Computed values

Q: What does r2SCAN-D4/SMD//B3LYP-D4 give for the aqueous cleavage of the Si-C bond of SiF3-CH3 (a cluster model of a low-k organosilicate) by HF2⁻ (4 further explicit waters, etchant at 1 mol/L, associative path) (remark: this method missed its lab check)?
A: The relative free energy of the product complex (PC) at 25 °C, with the sum of the isolated reactants set to zero is -129.9 kJ/mol.

Task: estimate the DFT-HSE06 result for Zn on Ga's site next to Zn on Ga's site in InGaZnO4 (P2/m) (Ga and Zn ordered in rows, charge +1, spin 3/2, about Cs symmetry, nucleus: In with 6 O at 2.16 to 2.23 Å, 3.14 Å from the atom with the most spin).
Answer: CQ(¹¹⁵In) 188 MHz, EFG asymmetry parameter η 0.44, spin density integrated over the atom's Voronoi cell -0.003 electrons, s-orbital spin population in the atom's PAW sphere -0.001 electrons and atomic p spin population ρp (PAW sphere) -0.002 electrons

Q: What does PBE0-D3(BJ) give for gaseous InCl3(PH3)?
A: The coordination bond length In-Cl, central atom to ligand is 2.328 Å, the coordination bond length In-P, central atom to ligand is 2.703 Å, the q(In) of the central atom, IAO is 0.87 e and the q_Bader(In), central atom is 1.59 e.

Q: What does scalar-relativistic r2SCAN give for an isolated pair of neutral Cu and Tc atoms (lowest electronic state found, positive if the Tc end is positive)?
A: The dipole at 1.3 Å internuclear separation is 2.98 D, the dipole at 1.4 Å internuclear separation is 2.91 D, the dipole at 1.5 Å internuclear separation is 1.44 D, the dipole at 1.6 Å internuclear separation is 1.84 D, the dipole at 1.8 Å internuclear separation is 1.50 D and the dipole at 2 Å internuclear separation is 1.29 D.

Task: estimate the transition-state theory on r2SCAN+rVV10 result for the reaction N-H* + Ru(EtCp)2 → N-Ru(EtCp)* + EtCpH (Ru(EtCp)2 = bis(ethylcyclopentadienyl)ruthenium) at a full inhibitor layer of dichlorodimethylsilane (bound by SiMe2Cl2 + H* → SiC2H6Cl* + HCl; 2.6 per nm²), less one molecule per cell, on NH2/NH-terminated amorphous Si3N4 (4.3 NH2/nm², 4.3 NH/nm²) (1.16 nm² cell, gas at 10 Pa) (remark: not checked against measurements; its edge-sharing tetrahedra may be unusually reactive; one patch of a glass that a learned potential made; the slab has a lower form; with estimated vibrations).
Answer: log10(k_des/s⁻¹) of the gaseous product at 250 °C 8.9 and decadic logarithm of the reaction probability per incident molecule at 250 °C -23.3

Task: estimate the ωB97X-D3(BJ) result for gaseous GeMe3I (name: iodotrimethylgermane).
Answer: q_Hirshfeld(Ge) 0.38 e, stockholder (Hirshfeld) charge on each methyl ligand -0.07 e and q_Hirshfeld(I) -0.18 e

Q: What does optB88-vdW//rev-vdW-DF2 give for an adlayer of SiH3 on the Si termination of Mo5Si3(110) (1.01 nm² cell) (remark: not checked against measurements; at best metastable in rev-vdW-DF2; a forced packing, past saturation)?
A: The mean energy of formation per adsorbate from SiH4(g) and H2(g) at 9.9 per nm² is 0.06 eV.

Task: estimate the HSE06-D3(BJ)//r2SCAN+rVV10 result for the reaction O-H* + (O)2Al(OiPr)* → (O)3Al* + iPrOH (later ligand exchange; following O-H* + AlMe2(OiPr) → O-AlMe(OiPr)* + CH4 and then O-H* + O-AlMe(OiPr)* → (O)2Al(OiPr)* + CH4; the grafted Al is bonded to two O, one OH and one Si of the surface) on amorphous SiO2 surface bearing 4.1 OH groups per nm² (1.45 nm² cell) (remark: r2SCAN+rVV10 missed its lab check on barriers; one patch of a glass that a learned potential made).
Answer: activation barrier 0.47 eV, Ea,rev (from adsorbed products) 0.30 eV and overall kinetic barrier for reaction and desorption (largest cumulative climb between any state and a later one) 2.41 eV

Task: estimate the HISS result for Y on Al's site next to a vacancy of Al in wurtzite AlN (P63mc) (net spin 1 μB at charge -2 and 0 μB at charge -3, in a metastable form at charge -2) (remark: such barriers missed their lab check, and real ones can be far lower).
Answer: classical electron trapping barrier from configuration-coordinate potential energy curves, defect charge -2 before capture 1.84 eV, ΔEb for e⁻ capture (Marcus), initial charge state -2 1.68 eV and Marcus-theory energy barrier to hole capture, initial charge -3 1.29 eV

Q: What does HSE06 on r2SCAN geometries give for a Zn atom (bonded to 4 O at 1.88 to 2.01 Å) in amorphous InGaZnO_x (In/Ga/Zn molar ratio 2/2/1) (defect-free, quenched sample 6) (remark: such values missed their lab check; a learned potential made the glass)?
A: The zinc-67 quadrupolar coupling C_Q is 13.7 MHz.

Task: estimate the LAK on r2SCAN geometries result for an O atom (bonded to 3 In and 1 Zn; 3.00 Å from the defect) at interstitial H (charge +1; as a hydroxyl; nearest metals Zn at 2.3 Å, In at 2.6 Å, In at 2.6 Å, Zn at 2.6 Å and In at 2.9 Å) in amorphous In-Zn oxide (In:Zn = 2:1) (remark: such values missed their lab check; a learned potential made the glass).
Answer: ¹⁷O quadrupolar coupling constant C_Q -2.61 MHz

Task: estimate the PBE0-D3(BJ)//ωB97X-D3(BJ) result for gaseous SnI4 (name: tin tetraiodide) (remark: not checked against measurements; probably a little low, as the bonds to iodine come out too short).
Answer: vertical EA 1.88 eV and anion VDE 2.99 eV

Q: What does r2SCAN+rVV10 give for gold adatom on free-standing single-layer 1T-ZrSe2 (remark: not checked against measurements)?
A: The binding energy of the free neutral atom to the sheet (positive if bound) is 2.02 eV.

Task: estimate the optB88-vdW//rev-vdW-DF2 result for the reaction RuCp2* + O* → Ru(Cp)* + cyclo[CH(O)CHCHCHCH]* on Ru(0001) precovered with 5.0 O per nm² (1.59 nm² cell) (remark: the same calculation in rev-vdW-DF2 missed its lab check on clean surfaces' barriers; a lower path, on which other bonds change too, may exist; the barrier may be too low, as DFT didn't follow the whole path; only an estimate, as no saddle converged).
Answer: reaction barrier referenced to the separately adsorbed reactants 1.87 eV

Task: estimate the DFT-r2SCAN result for B on C's site next to B on Si's site in 3C-SiC (F-43m) (in its lowest form at each charge) (remark: not checked against measurements).
Answer: lowest principal value of the elastic dipole tensor for q = +1, EF = E_VBM (positive = expansive) -4.9 eV, middle of the three eigenvalues of the elastic dipole P, charge state q = +1, Fermi level pinned at the VBM, P > 0 for expansion 0.5 eV and elastic dipole tensor, max. principal value (q = +1, EF at VBM, > 0 for expansion) 2.5 eV

Task: estimate the ωB97X-D3(BJ) result for the gas-phase silylation Rh(cod)Cp + SiH4 → Rh(SiH3)(cod) + CpH (cod: 1,5-cyclooctadiene).
Answer: ΔrS(298 K, 1 bar) 50.4 J/(mol K) and zero-point energy correction to the reaction enthalpy 2.5 kJ/mol

Task: estimate the one-shot HSE06 on r2SCAN+rVV10 orbitals and geometries result for a vacuum-separated HfO2 (-101) slab containing 8 cation layers and constructed from the monoclinic structure (space group P21/c) (at -1.5% biaxial strain, bare) (remark: not checked against measurements; the k-mesh can miss a band edge).
Answer: depth of the bulk conduction band minimum below the mean vacuum level of the two faces 2.00 eV

Q: What does r2SCAN+rVV10 give for a C atom (bonded to 3 H and C) of intact adsorbed EtOH on Al2O3 (amorphous, 7.2 surface OH per nm²) (coverage 0.90 per nm²) (remark: one small patch, and a learned potential made the glass; the surface is metastable, as it has a lower form)?
A: The r(C-H) is 1.09 Å, the C-C bond distance is 1.51 Å and the height h above the top non-H atom of the adsorbate-free slab is 0.9 Å.

Q: What does DFT-r2SCAN give for an O atom (bonded to 3 Ga; 2.93 Å from the defect) at an O vacancy (charge 0; the missing O was bonded to 2 In and 1 Ga; nearest metals In at 1.8 Å, In at 2.3 Å, Ga at 2.6 Å, Ga at 3.0 Å and Ga at 3.3 Å) in amorphous InGaZnO_x (In/Ga/Zn molar ratio 3/2/1) (remark: not checked against measurements; a learned potential made the glass; it may ionize in a larger cell; with the core hole its sign may differ)?
A: The initial-state oxygen 1s core-electron binding energy minus its mean value in the film without defects is 0.36 eV and the initial-state O 1s core-level binding energy shift relative to the same atom in the defect-free structure is 0.16 eV.

Q: What does PBEsol + Boltzmann transport with a constant mean free path give for tetragonal Ca5Ag3 (I4/mcm, no. 140) (r2SCAN structure) (remark: the same calculation in r2SCAN missed its lab check)?
A: The effective carrier density derived from the magnitude of the averaged Hall coefficient at 295 K is 1.27 ×10²² cm⁻³ and the Hall mobility per nm of mean free path at 295 K is 2.31 cm²/(V s).

Q: What does PBE0-D3(BJ) give for gaseous [Zn(iPr)2]2?
A: The coordination bond length Zn-C, central atom to ligand is 1.966 Å, the q(Zn) of the central atom, IAO is 1.11 e, the q_Bader(Zn), central atom is 0.78 e and the interatomic distance between the two central atoms is 2.872 Å.

Q: What does B3LYP-D4/C-PCM with no outer waters give for [Ga(H2P2O7)(H2O)4]+ (solvent: water) (octahedral, singlet, ligand bound by 2 phosphoryl O, protonated at phosphoryl O ×2; ligand, in any protonation state: pyrophosphate)?
A: The shortest bond length from Ga to the ligand's phosphoryl O is 1.929 Å, the longest bond length from Ga to the ligand's phosphoryl O is 1.941 Å, the length of the shortest Ga–OH₂ bond is 2.018 Å and the maximum Ga–O(water) bond length is 2.035 Å.

Q: What does r2SCAN+rVV10 give for the removal of one surface atom as ZnF2(g) on fluorinated wurtzite ZnO(0001) (5.6 bridging F/nm²) after adsorption of 7.4 HF/nm² (1.08 nm² cell) (remark: not checked against measurements; a rebuilt layer, which a real surface needn't reach; an upper bound; the polar slab has an unscreened field)?
A: The removal energy at the easiest site found, with any ligands taken from the surface is 3.74 eV.

Q: What does transition-state theory on PBEsol with r2SCAN+rVV10's prefactor give for a single Co adatom on Ta(110) with both in-plane lattice constants reduced by 1.5% (remark: not checked against measurements; functionals disagree on its spin)?
A: The single-path hopping rate in the most favorable direction at 25 °C is 2500 s⁻¹, the single-path hopping rate in the most favorable direction at 100 °C is 160000 s⁻¹, the single-path hopping rate in the most favorable direction at 250 °C is 1.8e+07 s⁻¹ and the single-path hopping rate in the most favorable direction at 400 °C is 2.5e+08 s⁻¹.